Simulation summary

Compound & System & Method & Remark & Transition level above valence band of amorphous In2O3 (+1/-1) [eV] \\
\hline
interstitial H near the interface of amorphous HfO2 on amorphous In2O3 & 2.1 Å into the amorphous HfO2 from interface 1, bonded to 1 O at charge +1, bonded to 2 Hf + 1 In at charge -1 & TASK & one site in one model; one charge is only metastable; not converged with the cell's size; its depth differs with its charge; the same calculation in HSE06 missed its lab check & 3.01 \\